First-principles data

Crystal & Case & Functional & Remark & Reaction energy (to the separated products) [eV] \\
\hline
rebonded SB step model of otherwise clean Si(001)-(2 × 1) & reaction Br* + H* → HBr(g) (recombinative desorption) at the two atoms of the upper terrace's last dimer (Ge-Br and Ge-H), 4.73 nm² cell & HSE06-D3(BJ)//r²SCAN+rVV10 & not checked against measurements; a structure isn't fully relaxed; the steps were kept buckled, though a level form with spins is lower in some methods & 2.10 \\